{"formula": "amorphous In-Ga-Zn oxide (In:Ga:Zn = 2:3:1)", "case": "O atom (of a hydroxyl; neighbours Ga at 1.89 Å (which has 5 O), In at 2.10 Å (6 O), Zn at 2.27 Å (5 O); H at 0.990 Å; 0.99 Å from the defect) at interstitial H (charge +1; as a hydroxyl; nearest metals Ga at 2.4 Å, Ga at 2.5 Å, Ga at 2.6 Å, In at 2.8 Å and Zn at 2.8 Å)", "xc": "r2SCAN with half a core hole", "remark": "such values missed their lab check; a learned potential made the glass", "shift of the onset of the O K-edge absorption (relative to the same atom without the defect) [eV]": 1.47, "shift of the centroid of the O K-edge absorption (relative to the same atom without the defect) [eV]": 1.35}
{"formula": "MoO₂Br₂ + CH₃CH₂OH → MoO₂(CH₃CH₂O)Br + HBr (gas-phase protonolysis)", "xc": "ωB97X-D3(BJ)", "reaction entropy at 298 K and 1 bar [J/(mol K)]": -15.5, "zero-point contribution to the reaction enthalpy [kJ/mol]": -11.0}
{"formula": "Li/Sc co-substituted wurtzite ZnO with cation-site fractions of 8.33% Li and 8.33% Sc", "case": "σ = 0, Zn₄₀Li₄Sc₄O₄₈ SQS (one configuration), lowest path found for P reversal of 48 f.u., no constraint on the path", "xc": "LDA", "remark": "not checked against measurements", "switching barrier [meV per formula unit]": 55.9}
{"formula": "amorphous In-Ga mixed oxide with a molar In-to-Ga ratio of 1:5", "case": "O atom (bonded to 1 In and 2 Ga; 3.10 Å from the defect) at interstitial H (charge +1; as a hydroxyl; nearest metals Ga at 2.4 Å, In at 2.6 Å, Ga at 2.7 Å, Ga at 2.9 Å and Ga at 3.0 Å)", "xc": "LAK on r2SCAN geometries", "remark": "such values missed their lab check; a learned potential made the glass", "quadrupole coupling C_Q of ¹⁷O [MHz]": 5.44}
{"formula": "reaction H2* → 2 H* on Al-terminated Al3Ta(110) precovered with 3.6 N(CH3)2 per nm²", "case": "1.4 nm² of surface per periodic cell", "xc": "rev-vdW-DF2", "remark": "this method missed its lab check on clean surfaces' barriers; the saddle is mainly another motion than the bond's breaking", "activation barrier from the adsorbed reactant [eV]": 0.90, "reverse activation barrier from the separately adsorbed products [eV]": 1.47, "energy of the transition state relative to the gas-phase reactant [eV]": 0.83}
{"formula": "gaseous AlCl(PH3)", "case": "name: chloro(phosphine)aluminium", "xc": "G0W0@ωB97X-D3(BJ)//ωB97X-D3(BJ)", "remark": "not checked against measurements", "binding energy of occupied level 2 (counted from the highest, with levels of like energy grouped) [eV]": 10.8, "binding energy of occupied level 3 (counted from the highest, with levels of like energy grouped) [eV]": 11.5, "binding energy of occupied level 4 (counted from the highest, with levels of like energy grouped) [eV]": 11.8, "binding energy of occupied level 5 (counted from the highest, with levels of like energy grouped) [eV]": 13.7, "binding energy of occupied level 6 (counted from the highest, with levels of like energy grouped) [eV]": 14.3, "binding energy of occupied level 7 (counted from the highest, with levels of like energy grouped) [eV]": 14.3}
{"formula": "β-Si₃N₄", "case": "C_Si-Hf_Si pair, total magnetic moment 0 μB for q = 0 and 1 μB for q = -1", "xc": "HSE06", "remark": "such values missed their lab check", "relaxation energy (charge 0, from the geometry of charge -1) [eV]": 1.04, "Huang Rhys factor (charge 0, from the geometry of charge -1)": 18, "effective phonon energy (charge 0, along the 0/-1 configuration coordinate) [meV]": 50, "relaxation energy (charge -1, from the geometry of charge 0) [eV]": 0.78, "Huang Rhys factor (charge -1, from the geometry of charge 0)": 15, "effective phonon energy (charge -1, along the 0/-1 configuration coordinate) [meV]": 44}
{"formula": "Nb_3 supported on Si(100)(2×1)-H, two H per dimer (one on each dimer atom)", "case": "energetically lowest form found, including reactive binding to the surface", "xc": "PBEsol", "remark": "the same calculation in r2SCAN+rVV10 missed its lab check; an atom lies within the surface; includes the cost of raising sunken adatoms to the surface; it reacts with the surface, and a lower structure may well be missing", "binding energy per atom against isolated adatoms (positive if bound) [eV]": 1.04}
{"formula": "gaseous SeMe2", "case": "name: dimethylselenium", "xc": "binary-encounter-Bethe (BEB) theory on G0W0 levels//ωB97X-D3(BJ)", "remark": "not checked against measurements", "electron energy at the peak of the ionization cross section [eV]": 64}
{"formula": "W", "sg": "Pm3̄n", "case": "tantalum diffusion via vacancies, W-site substitutional–vacancy pair, vacancy also on the W site", "xc": "r2SCAN", "remark": "this method missed its lab check on differences between solutes", "activation energy of diffusion with equilibrium vacancies [eV]": 6.91, "activation energy of diffusion at a fixed vacancy concentration [eV]": 3.15}
{"formula": "NiSi(010) (clean surface, Pnma indexing, b = shortest axis)", "case": "C atom (bonded to N and 3 C) of intact adsorbed tBuNH2, at a coverage of 0.89/nm²", "xc": "RPBE ΔSCF on r2SCAN+rVV10 geometries", "remark": "its lab check passed, but had no case like this; the thin slab distorts; the surface is metastable, as it has a lower form; the hole is probably overscreened in this small cell", "core-level C 1s binding energy (from the Fermi level, calibrated to one measured line) [eV]": 287.01}
{"formula": "the reaction Mo(CH3)F5* → MoF5* + CH3* on Mo(111)", "xc": "rev-vdW-DF2", "remark": "this method puts whole depositions too far uphill", "reaction energy (each species adsorbed separately) [eV]": -0.99}
{"formula": "CpIr(C2H4)2/SiH₂I₂ thermal ALD process for IrSi on Si-terminated IrSi(011) (b < a < c)", "case": "doses: 10 Pa for 2 s then 100 Pa for 10 s, with 5 s purges", "xc": "a mean-field microkinetic model on RPBE//rev-vdW-DF2 (worse than guessing on published processes)", "remark": "this model missed its lab check; growth from the precursor alone may be false; the model has no sink for the precursor's carbon, so any that stays limits growth; some by-products' volatility is assumed; no growth of IrSi; that may be false, as this functional puts deposition too far uphill; not yet steady", "net Si growth per cycle (200 °C) [atoms/nm²]": 0.013}
{"formula": "amorphous In2O3", "case": "O atom (bonded to 4 In at 2.15 to 2.32 Å), defect-free, quenched sample 7", "xc": "r2SCAN", "remark": "such values missed their lab check; a learned potential made the glass", "quadrupole coupling C_Q of ¹⁷O [MHz]": -1.59, "field-gradient asymmetry η": 0.51}
{"formula": "reaction O₂* → 2 O* on Rh(111) precovered with 1.3 hfac per nm²", "case": "1.57 nm² cell, hfac: hexafluoroacetylacetonate", "xc": "harmonic transition-state theory on r2SCAN+rVV10//rev-vdW-DF2", "remark": "the same calculation in rev-vdW-DF2 missed its lab check on clean surfaces' barriers; any barrier to entering the layer is left out; the slab's lower magnetic state isn't used", "log10 of the reaction probability per collision from the gas (300 °C, if the layer doesn't block it)": 0.0}
{"formula": "V_N–H complex near the Al₂O₃/GaN(0001) interface", "case": "Al₂O₃/GaN interface 1, gallium-polar (0001) orientation of the GaN, 1.5 Å into the GaN", "xc": "HSE06", "remark": "one site in one model; the defect moves or rebonds away from this site; includes a wider rearrangement of the stack; the passivant doesn't stay bonded at the defect; its depth differs with its charge; not checked against measurements", "passivation reaction energy (negative if exothermic) exchanging atoms with H2 molecules (Fermi level at mid-gap of GaN) [eV]": 0.26}
{"formula": "abstraction reaction Al(C₂H₅)₃ + Br → Al(C₂H₄)(C₂H₅)₂ + HBr in the gas phase", "xc": "ωB97X-D3(BJ)", "reaction entropy at 298 K and 1 bar [J/(mol K)]": 18.6, "zero-point contribution to the reaction enthalpy [kJ/mol]": -15.8}
{"formula": "glassy Y₂Si₂O₇", "case": "reaction Y-O + NH3 → Y-NH2 + H-O of one molecule with one Y-O bond, saddle point, typical Y–O bond of 2.3 Å (attacked Y: 7 O, leaving O: 4 Y at 98°, 105°, 125° to the bond)", "xc": "r2SCAN+rVV10", "remark": "a learned potential made the glass; other bonds change too; the attacked bond doesn't fully break", "Bader charge of the attacked Y [e]": 2.17, "Bader charge of the leaving O [e]": -1.37, "Bader charge of the molecule's N [e]": -1.42, "Bader charge of the transferred H [e]": 0.51}
{"formula": "non-crystalline Ti₅₄Al₃₆N₁₀", "case": "structure obtained by quenching the liquid", "xc": "r2SCAN on PBEsol geometries", "remark": "a learned potential made the glass", "density of states at the Fermi level [states/(eV atom)]": 0.74}
{"formula": "amorphous In-Ga-Zn oxide (In:Ga:Zn = 2:1:2)", "case": "In atom (bonded to 6 O; 3.92 Å from the defect) at an O vacancy (charge 0; the missing O was bonded to 2 In and 2 Ga; nearest metals In at 1.9 Å, Ga at 2.1 Å, Ga at 2.2 Å, In at 2.4 Å and Zn at 2.9 Å)", "xc": "r2SCAN", "remark": "not checked against measurements; a learned potential made the glass; it may ionize in a larger cell; with the core hole its sign may differ", "initial-state In 1s binding-energy shift (relative to its element's mean in the defect-free film) [eV]": 0.24, "initial-state In 1s binding-energy shift (relative to the same atom without the defect) [eV]": 0.24}
{"formula": "gas-phase dissociative ionization e⁻ + Si(OMe)3(dmae) → Si(OMe)2(dmae)⁺ + OCH3 + 2 e⁻", "case": "dmae: 2-dimethylaminoethoxo", "xc": "PBE0-D3(BJ)//ωB97X-D3(BJ)", "remark": "not checked against measurements", "thermochemical threshold energy at 0 K [eV]": 8.77}
{"formula": "cobalt interstitial in amorphous Y₂O₃", "case": "average of the lowest-energy sites of the cells", "xc": "DD-PBE0 on r2SCAN geometries", "remark": "not checked against measurements; a learned potential made the glass; charge or spin leaves the guest in some cells", "transition level above valence band (0/-1) [eV]": 4.77}
{"formula": "3C-GaP", "case": "point defect Hᵢ, total magnetic moment 1 μB for q = 0 and 0 μB for q = -1, metastable configuration at q = 0", "xc": "r2SCAN", "remark": "one charge is never the lowest (negative U); other motions may carry the capture; the carrier changes its orbital on the way; such barriers missed their lab check, and real ones can be far lower", "Marcus capture barrier (electron capture at charge 0) [eV]": 0.52}
{"formula": "amorphous InGaZnO_x (In/Ga/Zn molar ratio 5/1/6)", "case": "Zn atom (bonded to 4 O; 2.88 Å from the defect) at interstitial H (charge -1; as H on metal; nearest metals In at 1.9 Å, In at 2.1 Å, Zn at 2.7 Å, Zn at 2.9 Å and In at 3.1 Å)", "xc": "HSE06 on r2SCAN geometries", "remark": "such values missed their lab check; a learned potential made the glass; usually not the lowest form at this charge; the sign means little, as η is near 1", "quadrupole coupling C_Q of ⁶⁷Zn [MHz]": -18.8}
{"formula": "amorphous In-Ga mixed oxide with a molar In-to-Ga ratio of 2:1", "case": "O atom (bonded to 4 In; to 4 In and 1 Ga without the defect; 3.65 Å from the defect) at interstitial H (charge +1; as a hydroxyl; nearest metals In at 2.3 Å, In at 2.6 Å, In at 2.7 Å, In at 2.7 Å and Ga at 3.0 Å)", "xc": "r2SCAN", "remark": "not checked against measurements; a learned potential made the glass; without the cell's charged background, about 0.2 eV higher per unit of positive charge; with the core hole its sign may differ", "initial-state O 1s binding-energy shift (relative to its element's mean in the defect-free film) [eV]": -0.43, "initial-state O 1s binding-energy shift (relative to the same atom without the defect) [eV]": 0.00}
{"formula": "SiHCl₃* → SiHCl₂* + Cl* step on Si-terminated CoSi₂(111) at an N,N'-diisopropylacetamidinate (iPr-amd) precoverage of 1.3 nm⁻²", "case": "1.49 nm² cell, iPr-amd: N,N'-diisopropylacetamidinate", "xc": "harmonic transition-state theory on RPBE//rev-vdW-DF2", "remark": "the reactant is unbound in this method, so this means little", "log10 of the forward rate constant in s⁻¹ (200 °C)": -10.3, "log10 of the forward rate constant in s⁻¹ (300 °C)": -6.4, "log10 of the forward rate constant in s⁻¹ (400 °C)": -3.7}
{"formula": "glassy Nb₂O₅", "case": "reaction Nb-O + CH3OH → Nb-OCH3 + H-O of one molecule with one Nb-O bond, scission of a representative 2.15 Å bond, with 6 O around the attacked niobium and 3 Nb around the leaving oxygen, whose other bonds lie 118° and 131° from it", "xc": "rev-vdW-DF2 on r2SCAN+rVV10 geometries", "remark": "the same calculation in r2SCAN+rVV10 missed its lab check on reaction energies; a learned potential made the glass; other bonds change too; the search is unsure in glasses with a metal; the attacked bond doesn't fully break", "reaction energy (from the free gas and the empty glass, negative if favourable) [eV]": 0.96}
{"formula": "diamond-cubic Ge", "case": "point defect Pd_Ge, total magnetic moment 0 μB for q = 0 and 1 μB for q = -1", "xc": "HSE06", "remark": "the spin is unsure", "transition level above valence band (0/-1) [eV]": 0.45, "transition level below conduction band (0/-1) [eV]": 0.34}
{"formula": "hexagonal La₂O₃", "sg": "P3̄m1", "case": "point defect Ti_La, charge 0, spin 1/2, about Cs symmetry, nucleus: O with 1 Ti at 1.98 Å and 3 La at 2.36 to 2.37 Å, 1.98 Å from the atom with the most spin", "xc": "r2SCAN on HSE06 geometries", "net spin on the atom (in its Voronoi cell) [electrons]": 0.040}
{"formula": "zinc-blende SiC", "case": "point defect Pt_Si, charge-state-specific ground-state geometry", "xc": "r2SCAN", "remark": "not checked against measurements", "relaxation volume (charge +1, Fermi level at the valence band top) [Å³]": 6.2, "relaxation volume (charge +1, Fermi level at the conduction band bottom) [Å³]": 5.7, "slope of the formation energy with tensile biaxial strain in the (001) plane (charge +1, Fermi level at the valence band top, minimum over orientations) [meV/%]": -152, "slope of the formation energy with tensile biaxial strain in the (001) plane (charge +1, Fermi level at the valence band top, maximum over orientations) [meV/%]": -51, "slope of the formation energy with tensile strain under uniaxial stress along [110] (charge +1, Fermi level at the valence band top, minimum over orientations) [meV/%]": -81, "slope of the formation energy with tensile strain under uniaxial stress along [110] (charge +1, Fermi level at the valence band top, maximum over orientations) [meV/%]": -27}
{"formula": "amorphous InGaZnO_x (In/Ga/Zn molar ratio 3/2/1)", "case": "O atom (bonded to 4 In at 2.15 to 2.30 Å), quenched sample no. 7, free of defects", "xc": "HSE06 on r2SCAN geometries", "remark": "such values missed their lab check; a learned potential made the glass", "quadrupole coupling C_Q of ¹⁷O [MHz]": -2.48}
{"formula": "bilayer of PtSSe (S-Pt-Se from the bottom) on PtSSe (Se-Pt-S from the bottom) sliding from AcB CaB to AcB AbC stacking", "case": "atomic planes listed from the bottom, A/B/C for anions and a/b/c for cations", "xc": "optB86b-vdW", "remark": "not checked against measurements; sensitive to the choice of valence shells", "interlayer binding energy [meV/Å²]": 24.83, "sliding barrier [meV per unit cell]": 28.64, "sliding barrier per area [meV/Å²]": 2.517, "peak interlayer shear stress [MPa]": 609}